Calculated properties

At the LAK level, hexagonal FeGe (+1.5% biaxial strain in the (10-10) plane) shows an electronic density of states near the Fermi level (within about 0.2 eV) of 0.468 states/eV per atom, a spin polarization ratio near the Fermi energy of -6.17 % and a largest single-site spin moment (m_max) of 2.634 μ_B. When unstrained FeGe (hexagonal, P6/mmm) is measured, the ordered moment is 1.67 μB (for Fe, 4.2 K). According to HISS, triclinic Al₇Cu (P-1) has an electronic density of states near the Fermi level (within about 0.2 eV) of 0.325 states/eV per atom. At the DFT-HSE06 level, orthorhombic W₂ZrTiN₄ (Amm2) (on the lattice of TiNbW2N4) shows an electronic density of states near the Fermi level (within about 0.2 eV) of 0.068 states/eV per atom. According to v2-sregTM, tetragonal Al₂ZnMgSr (I-4m2) (on the lattice of SrMgZnGa2) has an electronic density of states near the Fermi level (within about 0.2 eV) of 0.423 states/eV per atom. At the HSEsol level, hexagonal W₆GeSi₂ (P-62m) (on the lattice of Ti6GeSi2) shows an electronic density of states near the Fermi level (within about 0.2 eV) of 0.409 states/eV per atom. At the DFT (LDA) level, tetragonal Ga₃IrSr (I4mm) shows an electronic density of states near the Fermi level (within about 0.2 eV) of 0.483 states/eV per atom. At the HISS level, ZnPt2Ga (I4/mmm) shows an electronic density of states near the Fermi level (within about 0.2 eV) of 0.162 states/eV per atom and a ⟨v_F⟩ of 14.12 10⁵ m/s. According to DFT-HSE06, cubic TiW₃ (Pm-3n) has an electronic density of states near the Fermi level (within about 0.2 eV) of 0.851 states/eV per atom. According to r2SCAN-L, tetragonal K₃O₄Br (I4/mmm) has an electronic density of states near the Fermi level (within about 0.2 eV) of 1.641 states/eV per atom. According to r2SCAN+rVV10, rhombohedral GaTi₂N (R-3m) (+0.75% shear strain between [1-100] and [0001]) has an electronic density of states near the Fermi level (within about 0.2 eV) of 0.395 states/eV per atom, a ⟨v_F⟩ of 3.622 10⁵ m/s, a strain energy E_s of 0.236 meV atom⁻¹ and a τ of 0.793 GPa. At the DFT-HSE06 level, orthorhombic AlV₅ (Cmmm) (at 15 GPa) shows an electronic density of states near the Fermi level (within about 0.2 eV) of 0.560 states/eV per atom. At the DFT-PBEsol level, monoclinic Ga₃InP₂Sb₂ (Pm) (-4.5% uniaxial strain along [100], other dimensions held) shows an electronic density of states near the Fermi level (within about 0.2 eV) of 0.078 states/eV per atom, a strain energy E_s of 21.51 meV atom⁻¹ and a tension-positive uniaxial stress of -6.190 GPa. According to DFT-r2SCAN, tetragonal Ni₂WTi₃ (P4/mmm) has an electronic density of states near the Fermi level (within about 0.2 eV) of 1.085 states/eV per atom, a directionally averaged bare plasma frequency of 4.505 eV, an in-plane Drude plasma frequency of 4.798 eV, a Drude plasma energy ħω_p along the c axis of 3.855 eV, a direction-averaged ρλ of 8.381 10⁻¹⁶ Ω m² and an in-plane ρλ product of 7.000 10⁻¹⁶ Ω m². At the AM05 level, rhombohedral Cu₂AuLa (R3m) shows an electronic density of states near the Fermi level (within about 0.2 eV) of 0.630 states/eV per atom and a ⟨v_F⟩ of 4.375 10⁵ m/s. According to DFT-PBEsol, trigonal Ge₃Si₂C (P3m1) (+1% biaxial strain in the (10-10) plane) has an electronic density of states near the Fermi level (within about 0.2 eV) of 0.098 states/eV per atom, a strain energy E_s of 2.197 meV atom⁻¹ and an avg. in-plane stress (+ = tension) of 1.923 GPa. According to N12, tetragonal ZnTiZr (I4mm) has an electronic density of states near the Fermi level (within about 0.2 eV) of 1.179 states/eV per atom and a ⟨v_F⟩ of 2.457 10⁵ m/s. At the HSE06+D3(BJ) level, Al2Ge (P63/mmc) shows an electronic density of states near the Fermi level (within about 0.2 eV) of 0.137 states/eV per atom. According to DFT-r2SCAN, W2NbS3Se3 (Cm) has an electronic density of states near the Fermi level (within about 0.2 eV) of 0.312 states/eV per atom. According to r2SCAN+SOC, rhombohedral Ga₄BSb₅ (R3m) (on the lattice of Al4BSb5) has an electronic density of states near the Fermi level (within about 0.2 eV) of 0.023 states/eV per atom. According to DFT-r2SCAN, trigonal Ni₂LaMgSb₂ (P-3m1) (on the lattice of MgLaNi2As2) has an electronic density of states near the Fermi level (within about 0.2 eV) of 0.457 states/eV per atom. According to PBEsol+SOC, tetragonal InFe₆Si (P4/mmm) has an electronic density of states near the Fermi level (within about 0.2 eV) of 0.778 states/eV per atom, a largest single-site spin moment (m_max) of 2.586 μ_B and a maximum absolute local orbital moment of 0.061 μ_B. At the rev-vdW-DF2 level, orthorhombic Bi₂In₂PdAg (F222) shows an electronic density of states near the Fermi level (within about 0.2 eV) of 0.430 states/eV per atom. At the PBEsol+U level, anti-ThCr2Si2-type BiGd₂O₂ (+1% uniaxial strain along [001]) shows an electronic density of states near the Fermi level (within about 0.2 eV) of 0.125 states/eV per atom, a spin polarization ratio near the Fermi energy of -0.81 % and a largest single-site spin moment (m_max) of 6.856 μ_B. According to PBEsol+SOC, orthorhombic Au₂Pd₃Hf (Cmmm) has an electronic density of states near the Fermi level (within about 0.2 eV) of 0.340 states/eV per atom. At the r2SCAN+rVV10 level, trigonal AlIn₂P₂As (P-3m1) (on the lattice of In2AlP2Sb) shows an electronic density of states near the Fermi level (within about 0.2 eV) of 0.434 states/eV per atom. At the DFT-HSE06 level, rhombohedral HgO (R3m) (on the lattice of CdO) shows an electronic density of states near the Fermi level (within about 0.2 eV) of 0.046 states/eV per atom. According to WC, orthorhombic Cd₂SrO₃ (Cmmm) has an electronic density of states near the Fermi level (within about 0.2 eV) of 0.147 states/eV per atom. At the LAK level, cubic perovskite BaMoO3 (Pm-3m) (+1% uniaxial strain along [001]) shows an electronic density of states near the Fermi level (within about 0.2 eV) of 0.422 states/eV per atom, a strain energy E_s of -0.258 meV atom⁻¹ and a tension-positive uniaxial stress of 0.729 GPa. According to DFT (LDA), monoclinic VCu₂TeS₃ (Cm) (+1.5% biaxial strain in the (001) plane) has an electronic density of states near the Fermi level (within about 0.2 eV) of 0.538 states/eV per atom. According to DFT (LDA), NbZr2C (Cmcm) has an electronic density of states near the Fermi level (within about 0.2 eV) of 0.841 states/eV per atom. According to WC, tetragonal Bi₃GaHf₂ (P-4m2) (-4.5% biaxial strain in the (001) plane) has an electronic density of states near the Fermi level (within about 0.2 eV) of 0.377 states/eV per atom, a strain energy E_s of 58.82 meV atom⁻¹ and an avg. in-plane stress (+ = tension) of -9.799 GPa. At the AM05 level, cubic Ni₂HfMg (Fm-3m) shows an electronic density of states near the Fermi level (within about 0.2 eV) of 0.658 states/eV per atom, a ⟨v_F⟩ of 5.149 10⁵ m/s, a Voigt–Reuss–Hill shear modulus of 58.69 GPa, a Hill-averaged Young's modulus of 154.1 GPa, a second-order elastic constant C11 of 193.7 GPa and a second-order elastic constant C12 of 108.5 GPa.